Computed values

We ran transition-state theory on optB88-vdW//r2SCAN+rVV10 on the reaction C5H9O2* → C5H9O* + O* at a full inhibitor layer of pivalic acid (bound by tBuCOOH → C5H9O2* + ½ H2; 3.4 per nm²) on bare Cu(111) (1.48 nm² cell) (remark: r2SCAN+rVV10 missed its lab check on layers' densities and losses; faster ways of decomposing weren't searched; other bonds change too; the product can fall back, so it assumes a further step that takes 1 s; the products may lie far above their lowest places; with estimated vibrations) and found that its lg(r_net / s⁻¹) per site, competing pathways excluded, T = 150 °C is -19.0, its lg(r_net / s⁻¹) per site, competing pathways excluded, T = 250 °C is -15.4, its lg(r_net / s⁻¹) per site, competing pathways excluded, T = 350 °C is -13.0 and its lg(r_net / s⁻¹) per site, competing pathways excluded, T = 450 °C is -11.3.
When the reaction [C4H9S]* + ZrCp(NMe2)3 → NMe2* + [C4H9S]Zr(C5H5)(NMe2)2 (ZrCp(NMe2)3 = (cyclopentadienyl)tris(dimethylamido)zirconium) at a full inhibitor layer of butanethiol (bound by BuSH + OH* → C4H9S* + H2O; 3.3 per nm²) on amorphous HfO2 with 6.7 OH per nm² (1.19 nm² cell, gas at 10 Pa) is calculated with transition-state theory on rev-vdW-DF2//r2SCAN+rVV10 (remark: not checked against measurements; from a constrained structure, not a true saddle; one patch of a glass that a learned potential made; with estimated vibrations), the lg(r_net / s⁻¹) per site, competing pathways excluded, T = 150 °C is -15.1, the lg(r_net / s⁻¹) per site, competing pathways excluded, T = 250 °C is -13.2 and the lg(r_net / s⁻¹) per site, competing pathways excluded, T = 350 °C is -12.0.
When the reaction Ru(acac)3 → C15H20O6Ru* + H* (by C-H scission; Ru(acac)3 = tris(acetylacetonato)ruthenium) at a full inhibitor layer of butanethiol (bound by BuSH → C4H9S* + ½ H2; 5.7 per nm²) on bare Ru(0001) slab (1.57 nm² cell, gas at 10 Pa) is calculated with transition-state theory on optB88-vdW//r2SCAN+rVV10 (remark: not checked against measurements; a surface atom is drawn up, over an unknown barrier; from a constrained structure, not a true saddle; the final products' energy is unknown; with estimated vibrations), the lg(r_net / s⁻¹) per site, competing pathways excluded, T = 150 °C is -39.7, the lg(r_net / s⁻¹) per site, competing pathways excluded, T = 250 °C is -33.4 and the lg(r_net / s⁻¹) per site, competing pathways excluded, T = 350 °C is -29.1.
We ran optB88-vdW//r2SCAN+rVV10 on tricarbonyl(trimethylenemethane)ruthenium adsorbed on a full inhibitor layer of octylphosphonic acid (bound by OctPO3H2 + OH* → PC8H18O3* + H2O; 4.1 per nm²), less one molecule per cell, on amorphous SiO₂ with 4.1 OH/nm² (1.45 nm² cell) (remark: not checked against measurements; one patch of a glass that a learned potential made; the reference layer relaxed to a lower form; the slab has a lower form) and found that its molecular adsorption energy (negative if bound) is -0.76 eV.
When the reaction RuH(chd)(CO)2* + H2 → RuH(chd)(CO)(H2)* + CO on Si(100)-(2×1), with one H on each dimer atom, carrying the product of Ru(chd)(CO)3 → Ru(chd)(CO)2* + CO (1.18 nm² cell) is calculated with optB88-vdW//r2SCAN+rVV10 (remark: not checked against measurements; an unconfirmed saddle; other bonds change too; the saddle may be that of another motion), the energy barrier with respect to the adsorbed state is 1.74 eV and the ΔE_TS (vs. separated reactants) is 1.66 eV.
We ran r2SCAN+rVV10 on Mo(CO)6 adsorbed on a full inhibitor layer of 3-hexyne (bound by hexyne → C6H9* + ½ H2; 3.3 per nm²), less one molecule per cell, on bare Mo(110) slab (1.54 nm² cell) and found that its minimum interatomic distance between O of the adsorbed molecule and Mo of the substrate surface is 2.40 Å, its h(Mo) of the precursor above the uppermost heavy atom of the unperturbed layer is 1.9 Å and its adsorbate net charge from Bader analysis is -0.18 e.
We ran transition-state theory on r2SCAN+rVV10 on the reaction [C6H6N]* + HfCl4 → Cl* + [C6H6N]HfCl3 at a full inhibitor layer of aniline (bound by aniline → C6H6N* + H*; 2.7 per nm²), less one molecule per cell, on clean a-Al₂O₃ surface (1.11 nm² cell, gas at 10 Pa) (remark: not checked against measurements; from a constrained structure, not a true saddle; one patch of a glass that a learned potential made; the products lie above the transition state; with estimated vibrations) and found that its log10 of the first-order pre-exponential factor for reaction of the adsorbed species in s⁻¹ at 250 °C is 13.1 and its log k (base 10, k in s⁻¹) for the surface reaction from the adsorbed state at 250 °C is -3.0.
We ran transition-state theory on r2SCAN+rVV10 on the reaction Ru(EtCp)2 → Ru(EtCp)* + EtCp* (Ru(EtCp)2 = bis(ethylcyclopentadienyl)ruthenium) on bare Ir(111) (1.02 nm² cell, gas at 10 Pa) (remark: this method missed its lab check on sticking probabilities; a higher saddle may lie on the way; crowded by its periodic images; the adsorbed molecule has a nearly broken bond) and found that its Arrhenius activation energy for reaction from the adsorbed state (250 °C) is 0.57 eV, its log10 of the first-order pre-exponential factor for reaction of the adsorbed species in s⁻¹ at 250 °C is 13.9 and its log k (base 10, k in s⁻¹) for the surface reaction from the adsorbed state at 250 °C is 8.4.
When the reaction Mo(NMe2)4 → Mo(NMe2)3* + NMe2* (Mo(NMe2)4 = tetrakis(dimethylamido)molybdenum) at a full inhibitor layer of butanethiol (bound by BuSH → C4H9S* + ½ H2; 6.1 per nm²), less one molecule per cell, on bare W(110) slab (1.48 nm² cell, gas at 10 Pa) is calculated with transition-state theory on rev-vdW-DF2//r2SCAN+rVV10 (remark: not checked against measurements; from a constrained structure, not a true saddle; its electronic state is in doubt; the final products' energy is unknown; the reference layer relaxed to a lower form; with estimated vibrations), the lg(r_net / s⁻¹) per site, competing pathways excluded, T = 150 °C is -87.4, the lg(r_net / s⁻¹) per site, competing pathways excluded, T = 250 °C is -71.8 and the lg(r_net / s⁻¹) per site, competing pathways excluded, T = 350 °C is -61.3.
When the reaction C2F3O2* → CF3* + CO2 at a full inhibitor layer of CF3COOH (bound by CF3COOH → C2O2F3* + ½ H2; 5.6 per nm²) on bare TiN(100) (1.78 nm² cell) is calculated with transition-state theory on optB88-vdW//r2SCAN+rVV10 (remark: r2SCAN+rVV10 missed its lab check on layers' densities and losses; a higher saddle may lie on the way; faster ways of decomposing weren't searched; the loss may only thin the layer; with estimated vibrations), the lg(r_net / s⁻¹) per site, competing pathways excluded, T = 150 °C is -19.5, the lg(r_net / s⁻¹) per site, competing pathways excluded, T = 250 °C is -13.3, the lg(r_net / s⁻¹) per site, competing pathways excluded, T = 350 °C is -9.0 and the lg(r_net / s⁻¹) per site, competing pathways excluded, T = 450 °C is -5.9.
We ran r2SCAN+rVV10 on the reaction Ru(EtCp)(dmpd) → Ru(EtCp)* + dmpd* (Ru(EtCp)(dmpd) = (2,4-dimethylpentadienyl)(ethylcyclopentadienyl)ruthenium) on bare cubic TaN(100), distorted (1.54 nm² cell) (remark: not checked against measurements; the ideal slab's distortion is peculiar to this cell) and found that its reaction energy from the separated reactants to the adsorbed products is -4.04 eV.
When HfCl4 adsorbed on a full inhibitor layer of butanethiol (bound by BuSH + OH* → C4H9S* + H2O; 5.5 per nm²) on hydroxylated w-ZnO(0001) with 5.6 bridging OH nm⁻² (1.44 nm² cell) is calculated with transition-state theory on optB88-vdW//r2SCAN+rVV10 (remark: not checked against measurements; the polar slab has an unscreened field; with estimated vibrations), the log10[k_des,mol (s⁻¹)] at 150 °C is 12.5.
We ran r2SCAN+rVV10 on the reaction O-H* + RuCp2 → O-Ru(C5H5)* + CpH (RuCp2 = bis(cyclopentadienyl)ruthenium) on amorphous Si₂N₂O (1.7 NH₂/nm², 3.4 OH/nm², 3.4 NH/nm²) (1.18 nm² cell) (remark: one patch of a glass that a learned potential made; the slab has a lower form) and found that its H–C separation at the saddle point for the bond that forms is 1.19 Å, its Ru–O separation at the saddle point for the bond that forms is 2.69 Å, its d_TS(O–H) of the bond cleaved in the reaction is 1.52 Å, its smallest of the 5 scissile ruthenium–carbon bond distances at the transition state is 2.18 Å, its longest ruthenium–carbon distance in the transition state among the 5 such bonds broken in the reaction is 2.42 Å and its lower bound on the magnitude of the imaginary vibrational frequency at the transition state is 486 1/cm.
We ran optB88-vdW//r2SCAN+rVV10 on the reaction Ru(C5H5)(CO)2* + H2 → RuH(CO)2* + CpH on β-Si3N4(0001) with 6.0 OH and 6.0 NH per nm², carrying the product of O-H* + RuCpEt(CO)2 → O-Ru(C5H5)(CO)2* + C2H6 (1.50 nm² cell) (remark: not checked against measurements; the slab has a lower form) and found that its reaction energy from the separated reactants to the adsorbed products is 0.25 eV, its reaction energy to the fully separated products, referenced to the separated reactants is 1.62 eV, its annealed-surface reaction energy, separated reactants to separated products is 1.26 eV and its E_des of the gaseous product is 1.37 eV.
When the reaction Ge-H* + Ru(EtCp)2 → Ge-Ru(EtCp)* + EtCpH (Ru(EtCp)2 = bis(ethylcyclopentadienyl)ruthenium) on Si0.5Ge0.5(100), with OH on each dimer's Si and H on its Ge, on alternate sides of the row (1.22 nm² cell) is calculated with rev-vdW-DF2//r2SCAN+rVV10 (remark: r2SCAN+rVV10 missed its lab check on barriers; a lower path may exist; crowded by its periodic images; one random arrangement of the alloy), the energy barrier with respect to the adsorbed state is 1.90 eV and the ΔE_TS (vs. separated reactants) is 1.00 eV.
When H2 adsorbed on Cu2O(100) with 5.6 bridging OH per nm² (a model of copper's native oxide), carrying the product of O-H* + Mo(NMe2)4 → O-Mo(NMe2)3* + HNMe2 (1.43 nm² cell, gas at 10 Pa) is calculated with transition-state theory on rev-vdW-DF2//r2SCAN+rVV10 (remark: not checked against measurements), the log10 θ_eq of the intact molecule at 250 °C, neglecting reactions is -8.6.
When the reaction MoOF3* + H2 → MoHF3(OH)* on O-MoOF₃*-bearing amorphous WO₃ surface (4.1 OH per nm², representing native WOx) formed by O-H* + MoOF₄ → O-MoOF₃* + HF (1.46 nm² cell, gas at 10 Pa) is calculated with transition-state theory on rev-vdW-DF2//r2SCAN+rVV10 (remark: not checked against measurements; from a constrained structure, not a true saddle; one patch of a glass that a learned potential made; the precursor's own reaction is doubtful; with estimated vibrations), the log k (base 10, k in s⁻¹) for the surface reaction from the adsorbed state at 250 °C is -9.0.
When the reaction Ru(PhEt)* + H2 → Ru(H2)* + PhEt on amorphous MoO3 with 4.1 OH per nm² (a model of molybdenum's native oxide), carrying the product of Ru(PhEt)(Et-chd) → Ru(PhEt)* + Et-chd (1.46 nm² cell, gas at 10 Pa) is calculated with transition-state theory on HSE06-D3(BJ)//r2SCAN+rVV10 (remark: not checked against measurements; a lower path may exist; from a constrained structure, not a true saddle; its electronic state is in doubt; one patch of a glass that a learned potential made; the precursor's own reaction is doubtful; with estimated vibrations), the log10 of the reactive sticking probability at 250 °C is -7.3.
We ran transition-state theory on optB88-vdW//r2SCAN+rVV10 on the reaction O-H* + Ru(EtCp)2 → O-Ru(EtCp)* + EtCpH (Ru(EtCp)2 = bis(ethylcyclopentadienyl)ruthenium) at a full inhibitor layer of (dimethylamino)trimethylsilane (bound by SiMe3(NMe2) + H* → SiC3H9* + C2H7N; 2.8 per nm²), less one molecule per cell, on wz-CoO(0001) with 5.7 bridging OH nm⁻², as a model of the native oxide on cobalt (1.40 nm² cell, gas at 10 Pa) (remark: not checked against measurements; this method nearly closes the oxide's gap; with estimated vibrations) and found that its lg(r_net / s⁻¹) per site, competing pathways excluded, T = 150 °C is -17.0, its lg(r_net / s⁻¹) per site, competing pathways excluded, T = 250 °C is -13.9 and its lg(r_net / s⁻¹) per site, competing pathways excluded, T = 350 °C is -11.8.
When the reaction AlMe2(OiPr) → C5H12AlO* + H* (by C-H scission; AlMe2(OiPr) = isopropoxodimethylaluminium) on disordered RuO₂ layer on Ru(0001), with 3.8 OH per nm² (a model of ruthenium's native oxide) (1.57 nm² cell) is calculated with optB88-vdW//r2SCAN+rVV10 (remark: r2SCAN+rVV10 missed its lab check on barriers; a structure isn't fully relaxed; its electronic state is in doubt; one patch of a glass that a learned potential made; other bonds change too; the reference surface relaxed to a lower form), the ΔE_TS (vs. separated reactants) is -0.89 eV.